Task: estimate the r2SCAN+rVV10 result for ordered Mg0.25Hg0.75O in No. 2.
Answer: density 9.64 g/cm³, energy above competing phases 69 meV/atom and cohesive energy 2.95 eV/atom